Calculated properties

Task: estimate the CCSD(T)//ωB97X-D3(BJ) result for the gas-phase dissociative ionization e⁻ + SbCl2(OiPr) → SbCl2 + OiPr⁺ (rearranged) + 2 e⁻ (remark: not checked against measurements).
Answer: 0 K thermochemical limit for the reaction 9.00 eV

Task: estimate the r2SCAN+rVV10 result for the band of the Si-O stretch of OH bonded to Si (mixed with the motion of the slab's own bonds; bend of OH bonded to Si; the higher in wavenumber of 2 such; 2 modes per cell) at the reacting site after the step O-SiH2I* + H2O → O-SiH2(OH)* + HI (earlier: SiH2I2 binds at O-H and loses I as HI) on α-cristobalite SiO2(101) with 4.9 single silanols per nm² (1.6 nm² cell) (remark: the product may have lower forms).
Answer: ⟨d⟩ of the stretching bonds 1.624 Å, Cartesian interatomic force constant along the bond 27.0 eV/Å² and relative weight of the specified vibration in the band 57 %

Task: estimate the r²SCAN result for Oᵢ migration in hafnium diboride (P6/mmm) (at the highest-energy saddle point for 3D diffusion, O coordinated by 2 B).
Answer: lower vibrational energy ħω of O perpendicular to the migration path (host atoms fixed) 92 meV and ħω of O (stiffer of two modes perpendicular to the path, fixed host) 102 meV

Task: estimate the LAK on r2SCAN geometries result for an O atom (bonded to 4 Zn; 3.47 Å from the defect) at interstitial H (charge -1; as H on metal; nearest metals Zn at 1.6 Å, Zn at 1.7 Å, Zn at 2.9 Å, Zn at 3.2 Å and Zn at 3.2 Å) in amorphous In-Zn mixed oxide with a molar In-to-Zn ratio of 1:5 (remark: such values missed their lab check; a learned potential made the glass; usually not the lowest form at this charge; includes a lasting rearrangement of the glass).
Answer: ¹⁷O NMR quadrupolar coupling parameter C_Q -1.45 MHz

Q: What does PW6B95-D3(BJ)//ωB97X-D3(BJ) give for the gas-phase abstraction Nb(N(CH3)2)5 + CH3 → Nb(CH3NCH2)(N(CH3)2)4 + CH4 (remark: the same calculation in ωB97M-V missed its lab check on transition metals' reaction enthalpies)?
A: The molar reaction enthalpy Δ_rH at T = 298 K is -118.8 kJ/mol.

Q: What does HSE give for Re incorporated on the Al sublattice in YAl₃N₄ (Cm) (atomically ordered alloy, substitution at the 2a Wyckoff site, 4 neighbouring N atoms, average site–N distance 1.96 Å, atoms exchanged with the pure elements) (remark: a hybrid suits this metal reservoir poorly; not checked against measurements)?
A: The formation energy with the Fermi level at midgap is 4.47 eV, the most stable charge state with the Fermi level at midgap is 2 e, the formation energy E_f of the defect with charge +4 for a Fermi level at the top of the valence band is -1.11 eV, the formation energy E_f of the defect with charge +3 for a Fermi level at the top of the valence band is -0.39 eV, the formation energy E_f of the defect with charge +2 for a Fermi level at the top of the valence band is 0.74 eV and the formation energy E_f of the defect with charge +1 for a Fermi level at the top of the valence band is 2.96 eV.

Q: What does r2SCAN+rVV10 give for initially clean Ag(111) after adsorption of 13.9 O atoms per nm² (0.86 nm² slab cell) (remark: a rebuilt layer, which a real surface needn't reach; from a provisional projection)?
A: The mean ICOHP per O-Ag bond, added O with 4 Ag neighbors is -1.89 eV and the average covalent bond order ICOBI between O and Ag for newly added O bonded to 4 Ag is 0.30.

Q: What does PBEsol on HSE06 geometries give for the Fe–Zn complex (Fe_Ga–Zn_Ga) in wurtzite gallium nitride (charge 0, spin 2, about C1 symmetry, nucleus: Fe with 4 N at 1.87 to 1.95 Å, part of the defect and with the most spin) (remark: transition-metal guests' couplings missed their lab check; the orbital term is left out, and may be large)?
A: The isotropic ⁵⁷Fe hyperfine coupling constant A_iso is -11.6 MHz and the axial component T of the ⁵⁷Fe hyperfine tensor (A∥ = a_iso + 2T) is 2.85 MHz.

Task: estimate the G0W0@ωB97X-D3(BJ)//ωB97X-D3(BJ) result for gaseous Sn(GeH3)Cl3 (name: trichloro(germyl)tin) (remark: not checked against measurements).
Answer: binding energy of occupied level 8, counted from the highest, with levels of like energy grouped 19.6 eV, binding energy of occupied level 9, counted from the highest, with levels of like energy grouped 24.7 eV and binding energy of occupied level 10, counted from the highest, with levels of like energy grouped 25.5 eV

Q: What does HSE06 on r2SCAN geometries give for a Ga atom (bonded to 5 O; to 4 O without the defect; 2.64 Å from the defect) at interstitial H (charge -1; as a hydroxyl; nearest metals Zn at 2.5 Å, Ga at 2.6 Å, Ga at 2.6 Å, Zn at 2.7 Å and Zn at 2.9 Å) in amorphous Ga-Zn mixed oxide with a molar Ga-to-Zn ratio of 1:1 (remark: such values missed their lab check; a learned potential made the glass; metals trap two of the electrons)?
A: The nuclear quadrupole coupling constant C_Q of ⁷¹Ga is -9.9 MHz.

Q: What does HISS give for O interstitial (O_i) near the interface, o-HfO₂(100) on a-SiO₂ (0.1 Å into the orthorhombic HfO2 from interface 1, bonded to 4 Hf at charge +1, bonded to 3 Hf at charge -2) (remark: one site in one model; shallow levels aren't counted; the defect moves or rebonds away from this site; its depth differs with its charge)?
A: The preferred charge state with E_F at the top of the valence band of orthorhombic HfO₂ is 1 e and the favored charge state at E_F = E_C of orthorhombic HfO₂ is -2 e.

Q: What does HSE06+D3(BJ) give for interstitial hydrogen close to the interface of a-HfO₂ on 1L WS₂ (distance to interface 2 = 5.6 Å, in a-HfO₂, CN(O) = 1 at q = +1, CN(Hf) = 3 at q = -1) (remark: one site in one model; the H stays a proton, with its electrons on the stack's own atoms; its depth differs with its charge; this method missed its lab check)?
A: The effective U for charge state 0 is -3.83 eV.

Task: estimate the ωB97M-V//r2SCAN+rVV10 result for the ligand transfer F* + Al(CH3)3 → CH3* + AlF(CH3)2, which hands CH3 to a top Al atom (originally bonded to 2 O and 2 F; already with 1 CH3 in place of as many F) on fluorinated α-Al₂O₃ (0001) surface with an F coverage of 10.2 nm⁻² (1.37 nm² slab cell) (remark: r2SCAN+rVV10 missed its lab check on barriers; a higher saddle may lie on the way; a lower path may exist; the saddle may be that of another motion; the starting surface has a lower form).
Answer: reaction barrier with respect to the adsorbed reactant 0.78 eV and transition-state energy vs. reactants at infinite separation -0.57 eV

Task: estimate the optB86b-vdW on r2SCAN geometries result for Liᵢ migration in titanium carbide (Fm3̄m) (remark: not checked against measurements).
Answer: migration barrier in all three dimensions 1.53 eV and dissolution energy of Li at the rate-limiting saddle point (reference: bulk lithium) 5.33 eV

Task: estimate the r2SCAN+rVV10//rev-vdW-DF2 result for the O-transfer step from adsorbed CH₂CH(CH₂)O to the Ir(100) surface, CH₂CH(CH₂)O* → CH₂CHCH₂* + O* (remark: not checked against measurements).
Answer: energy of reaction with all species adsorbed separately -0.22 eV

Q: What does harmonic transition-state theory on rev-vdW-DF2 give for H transfer from adsorbed Si₃H₈ to the surface, leaving adsorbed SiH₃SiHSiH₃, on Si-terminated C54-TiSi₂(111) already bearing 4.4 CH₃CH(CH₃)O per square nanometer (slab cell with a surface area of 1.36 nm²) (remark: this method missed its lab check on clean surfaces' barriers; the layer has a lower arrangement that the search missed; the surface itself rearranges; counts from the reactant's rearranged layer; the top may be too high, as its layer is in a higher form than the reactant's; the search may have missed a lower arrangement of the layer)?
A: The log10 of the reactive sticking coefficient at 300 °C, neglecting site blocking by the layer is -21.3.